Computed values

In-Ga-Zn oxide (amorphous, 2:3:1 metal atomic ratio), In atom (neighbours O at 2.05, 2.10, 2.12, 2.13 and 2.21 Å; nearest metal Ga at 3.04 Å; 4.11 Å from the defect) at an O vacancy (charge +1; the missing O was bonded to 1 In and 2 Ga; nearest metals Ga at 1.8 Å, In at 2.0 Å, Ga at 2.2 Å, Zn at 3.0 Å and In at 3.2 Å)
functional: r²SCAN
remark: a learned potential made the glass; this form is never the stable one in HSE06
N_s↑ − N_s↓ in the atom's PAW sphere: 0.002 electrons
n_p↑ − n_p↓ within the atomic PAW sphere: 0.002 electrons
net spin of d character in the atom's projector augmented-wave sphere: 0.001 electrons

near-interface Si dangling bond with three O back-bonds at SiO2/Si-strained Si0.5Ge0.5(001), 3.6 Å into the amorphous SiO2 from interface 2, total charge 0, reaction: Si-H + NH3 → Si-NH2 + H2
functional: r2SCAN+rVV10
remark: one path at one site in one model; the reactants have a lower arrangement; not checked against measurements
initial-state energy E_IS referenced to the isolated neutral passivated dangling bond and NH3(g): -0.23 eV

m-hafnia, lutetium–copper complex (Lu_Hf–Cu_i), charge +1, spin 1/2, about C1 symmetry, nucleus: O with 1 Cu at 1.91 Å, 2 Hf at 2.11 to 2.18 Å and 1 Lu at 2.25 Å, 1.91 Å from the atom with the most spin
functional: r2SCAN on HSE06 geometries
e²qQ/h for ¹⁷O: -3.94 MHz
integrated spin magnetization in the atom's Voronoi volume: 0.105 electrons

rhodium silicide (Pnma, no. 62), hafnium-for-silicon substitution (HfSi), element-rich limits at μ_i = μ_i(pure element) or where a vacancy formation energy reaches zero, other compounds neglected
functional: optB86b-vdW on r2SCAN geometries
remark: not checked against measurements
heat of solution of bulk hafnium at the Rh-rich limit: -0.40 eV
heat of solution of bulk hafnium at the Si-rich limit: 1.17 eV

CH3NCH2 adsorbed on the Si-terminated TaSi2(10-12) surface precovered with 11.8 Si atoms/nm², slab cell with a surface area of 1.53 nm²
functional: optB88-vdW//rev-vdW-DF2
remark: the same calculation in rev-vdW-DF2 missed its lab check on clean surfaces
adsorption energy ΔE_ads (exothermic negative): -2.02 eV
ΔE_ads relative to the clean surface (positive = weaker adsorption): -0.08 eV

NaTaO3 with the perovskite structure, film orientation (111), biaxial strain 0%, space group Pnma (No. 62)
functional: LDA
remark: not checked against measurements; functionals give different space groups
strain energy relative to the unstrained cell: 2.0 meV per formula unit
mean in-plane stress (positive for tension): -0.7 GPa

Si(100)-(2×1), with one H on each dimer atom, reaction Si-H* + Ta(OEt)5 → Si-Ta(OEt)4* + EtOH (ligand exchange on a hydrogen-ended surface), 1.18 nm² cell
functional: HSE06-D3(BJ)//r2SCAN+rVV10
remark: crowded by its periodic images; its k-points omit Γ, so the gap may be too wide
computed band gap of the thin slab at the transition state (surface states included): 2.11 eV

amorphous In-Zn oxide (In:Zn = 2:1), O atom (neighbours Zn at 1.98 Å (which has 4 O), In at 2.16 Å (6 O), In at 2.19 Å (6 O), In at 2.30 Å (6 O)), defect-free, quenched sample 6, 1 eV broadening, energy scale calibrated to ZnO's measured peak
functional: r2SCAN with half a core hole
remark: not checked against measurements; a learned potential made the glass
O K-edge XAS peak cross-section (1st of 3 peaks): 1.23 Mb
peak absorption cross section at the oxygen K edge (2nd peak out of 3): 0.81 Mb
O K-edge XANES peak cross-section (peak 3 of 3): 0.96 Mb

amorphous ternary oxide containing gallium and zinc in a mole ratio of 1 to 1, O atom (bonded to 3 Zn at 1.90 to 1.93 Å), undefected host, quenched structure no. 6
functional: r²SCAN
remark: such values missed their lab check; a learned potential made the glass
C_Q (e²qQ/h) of ¹⁷O: 3.34 MHz
η (EFG): 0.67

an O vacancy near the interface of amorphous La2O3 on amorphous SiO2, 1.5 Å into the amorphous SiO2 from interface 2, at a site bonded to 1 La + 2 Si
functional: HSE06
remark: one site in one model; shallow levels aren't counted; includes a wider rearrangement of the stack
thermodynamically stable charge state with E_F at the valence band maximum of amorphous La2O3: 2 e
equilibrium charge state at E_F = E_C in a-La2O3: 0.00 e

clean (111) surface of copper, N atom (bonded to 2 C and W, and to Cu of the surface; one of 2 alike) of intact adsorbed W(NtBu)2(NMe2)2, adsorbate coverage of 0.67 per nm²
functional: RPBE ΔSCF on r2SCAN+rVV10 geometries
remark: not checked against measurements
core-level N 1s binding-energy shift (relative to N bonded to 2 C and W in gaseous W(NtBu)2(NMe2)2, after adding the adsorbate-free surface's work function): 0.06 eV

a shorted capacitor of polar (Pca21) Hf0.5Zr0.5O2 (111) between Ir(111) electrodes, 6 cation planes thick, ordered alloy, fcc Ir strained to fit the film, abrupt single-domain model, polarization counted from cubic fluorite, with 1 O added for each outermost cation at its top interface, at the bottom electrode
functional: r2SCAN+rVV10
remark: this method missed its lab check; includes any change in the interface's bonding
ΔΦ_B for electrons (P away from electrode − P toward electrode): -0.13 eV
λ_eff: -0.018 angstrom

α-Ga2O3 (R-3c) with H/(H+O) = 2.08% (1.3×10²¹ cm⁻³), periodically doped with neutral impurities, r2SCAN cell parameters from before doping, excluding SOC
functional: HSE06 on r2SCAN geometries
remark: this method missed its lab check
c-axis optical effective mass of the undoped host at the same electron density in the rigid-band approximation: 0.439 mₑ
optical mass tensor component normal to c for undoped host bands rigidly filled to the same electron density: 0.414 mₑ

bare β-Ga2O3(010), intact adsorbed MoO2Cl2, coverage 0.73 per nm²
functional: r2SCAN on r2SCAN+rVV10 geometries
remark: the surface is metastable, as it has a lower form; at best metastable, as a reacted form is lower
adsorbate-induced vacuum level shift relative to the adsorbate-free surface: 0.41 eV

diffusion of the pair of substitutional Ti and a vacancy on Al sites along the Σ5 (310)[001] symmetric tilt grain boundary in CsCl-type RhAl
functional: r²SCAN
remark: not checked against measurements
segregation energy relative to the same defect in bulk RhAl (negative = favourable): -0.82 eV

aqueous [Mn(C2H3O2)(OH)(H2O)4], octahedral, sextet, ligand bound by 1 carboxyl O; ligand, in any protonation state: acetate
functional: ωB97M-V/SMD//B3LYP-D4 with 12 explicit outer waters
net intrinsic atomic orbital charge of the outer-sphere water molecules: -0.11 e

HfSiO4 (I41/amd), P on Si's site next to a vacancy of Hf, charge -3, atom: O with 1 Si at 1.58 Å and 1 Hf at 2.05 Å, 2.2 Å from the defect
functional: r2SCAN ΔSCF
remark: such values missed their lab check
O 1s core-level shift relative to the perfect crystal: -2.17 eV
initial-state O 1s binding-energy shift with respect to the pristine crystal: -2.21 eV
core-hole screening component of the oxygen 1s XPS chemical shift vs. the defect-free crystal: 0.04 eV

clean α-Al2O3(0001) slab, surface Al atom (bonded to 3 O, and to N of the adsorbate; 0.3 Å above the adsorbate-free surface's top heavy atom) beside intact adsorbed HNEtMe, adsorbate coverage of 0.73 per nm²
functional: r2SCAN on r2SCAN+rVV10 geometries
ground-state q_Bader(Al): 2.46 e
Al Bader charge (core-hole state, incl. hole charge): 2.94 e

4H-silicon carbide, palladium-for-silicon substitution (PdSi), 4H polytype, charge +1, spin 1/2, on the hexagonal site of Si, about C3v symmetry, nucleus: Si with 4 C at 1.87 to 1.88 Å, 5.01 Å from the atom with the most spin, mean of 3 alike
functional: DD-PBE0 on HSE06 geometries
integrated spin magnetization in the atom's Voronoi volume: 0.015 electrons

amorphous ternary oxide containing indium and gallium in a mole ratio of 1 to 1, Ga atom (bonded to 4 O; 3.10 Å from the defect) at an O vacancy with one H 3.7 Å away (charge -1; as H on metal; the missing O was bonded to 1 In and 2 Ga; the metals nearest to the vacant site are In at 1.5 Å, In at 2.0 Å, In at 2.4 Å, In at 3.3 Å and Ga at 3.3 Å)
functional: r²SCAN
remark: such values missed their lab check; a learned potential made the glass; it may ionize in a larger cell; metals trap two of the electrons, and in HSE06 such forms are almost never as stable as charge +1
⁷¹Ga quadrupole coupling constant (C_Q): -8.7 MHz
η (EFG): 0.80

lone Nb ad-atom on Ti(0001), prior to any reaction with the substrate
functional: r2SCAN+rVV10
remark: this method missed its lab check; the slab's magnetism may be an artefact
E_b = E_slab + E_atom − E_slab+atom: 5.19 eV

Ru(0001) with hcp-site O at one-quarter-monolayer coverage in a (2×2) arrangement, band of the antisymmetric C-H stretch of CH3 bonded to Pt (4 modes per cell) at the reacting site after the step Pt(MeCp)Me3 → Pt(MeCp)Me2* + Me*, 1.0 nm² per periodic cell
functional: PBEsol
remark: not checked against measurements; the product may have lower forms
IR intensity per cell with the field normal to the surface: 10 km/mol

Rh (fcc) sigma-3 (111)[1-10] symmetric tilt grain boundary containing Ta, Γ = 1/0.75 atoms/nm²
functional: RPBE
remark: only its sign in r2SCAN was checked against measurements
solute-induced change in the work of separation per solute atom in the Rice-Wang model, lowest-energy site on either fracture surface (negative = embrittling): -0.31 eV

Ge(100)-(2×1), with one OH and one H on each dimer, and every OH on the same side of the row, after replacing 3.1 OH per nm² by Cl, removal of one surface atom as GeCl2(g), 1.28 nm² cell
functional: r2SCAN+rVV10
remark: not checked against measurements; an upper bound
minimum removal energy over the sites sampled, any ligands coming from the surface: 4.43 eV

reaction HfCpN* + H* → HfN* + CpH* on Hf/N-terminated HfN(100)
functional: optB88-vdW//rev-vdW-DF2
remark: the same calculation in rev-vdW-DF2 missed its lab check; the saddle is only one stage's, and another may be higher; DFT didn't follow the whole path
E_TS − E_IS, with the reactants adsorbed separately as the initial state: 2.19 eV

O on N's site with added H near the interface of Si3N4 on the polar faces of Al0.25Ga0.75N, 4.1 Å deep in Al0.25Ga0.75N, measured from interface 1, its cation face (0001) adjoining Si3N4
functional: r²SCAN
remark: one site in one model; the passivant doesn't stay bonded at the defect; its depth differs with its charge; the same calculation in HSE06 missed its lab check
E(+2/0) − E_V, with E_V of Al0.25Ga0.75N: 1.59 eV

bare Ir(111), band of the rock of CH3 bonded to Ir (2 modes per cell) at the reacting site after the step Pt(MeCp)Me3 → Pt(MeCp)Me2* + Me*, 1.0 nm² cell
functional: PBEsol
remark: not checked against measurements; other bonds also changed, which the equation doesn't show; the product may have lower forms
IR intensity per cell with the field normal to the surface: 0.2 km/mol

amorphous ternary oxide containing gallium and zinc in a mole ratio of 1 to 2, Zn atom (bonded to 4 O; 3.26 Å from the defect) at an O vacancy holding two H (charge 0; as two H on metals; the missing O was bonded to 1 Ga and 3 Zn; nearest metals Ga at 1.8 Å, Zn at 2.1 Å, Zn at 2.2 Å, Zn at 3.1 Å and Zn at 3.2 Å)
functional: r²SCAN
remark: such values missed their lab check; a learned potential made the glass; includes a lasting rearrangement of the glass
C_Q(⁶⁷Zn): 24.0 MHz
η (EFG): 0.80

Si–Ge bond cleavage in Si(OH)3-GeH3 (SiGe cluster model) by HF2⁻ and NH4⁺ in aqueous solution, 1 M pre-complexed etchant, +3 explicit H2O, associative route
functional: ωB97M-V/C-PCM//B3LYP-D4
remark: this method missed its lab check
ΔG(separated reactants → reactant complex) at 25 °C: 7.6 kJ/mol
G_rel of the 1st TS (forming Si–F bond, 25 °C, zero at separated reactants): 49.3 kJ/mol
ΔG for forming the first intermediate, an adduct, from the separate reactants at 25 °C: 27.5 kJ/mol
relative free energy of TS2 at 25 °C (Si-Ge cleavage, separated reactants taken as zero): 36.2 kJ/mol
free energy of intermediate 2, with the bond cleaved and a new group on the centre, relative to the isolated reactants at 25 °C: 21.1 kJ/mol
TS3 Gibbs energy vs. free reactants (2 H transfers, 25 °C): 32.8 kJ/mol

elementary step PH2* → PH* + H* on the Al/Cu-terminated η2-CuAl(001) surface, with cell axes ordered b < c < a
functional: RPBE//rev-vdW-DF2
reaction barrier measured from the adsorbed reactant: 1.02 eV

hydroxylated (0001) surface of wurtzite ZnO with 5.6 bridging OH groups per nm², I atom (in I3Sn; bonded to Sn, and to Zn of the surface; one of 2 alike) of the adsorbed product of the step O-H* + SnI4 → O-SnI3* + HI, adsorbate coverage of 0.92 per nm²
functional: r2SCAN+rVV10
remark: the slab has an unscreened polarization field; the product may have lower forms
iodine–tin bond length: 3.05 angstrom
length of the I-Zn bond to the substrate: 2.72 angstrom
vertical distance above the highest heavy atom of the adsorbate-free surface: 1.3 angstrom

B/P co-doped amorphous silica (3 B and 2 P per 14 Si, Si28B6P4O75 supercell), reaction Si-O + HBr → Si-Br + H-O of one molecule with one Si-O bond, product of attack on Si with 4 O ligands, at one bond of length 1.62 Å selected for a low TS, leaving O attached to 2 Si at 137° relative to the bond
functional: r2SCAN+rVV10
remark: the glass is a bond-switching model
distance of the departing oxygen atom from the attacked silicon atom: 3.14 angstrom
Si–Br distance (attacked atom to the molecule's Br): 2.24 angstrom
separation between the incoming molecule's Br and the transferred H: 2.32 angstrom
r(leaving O···transferred H): 0.97 angstrom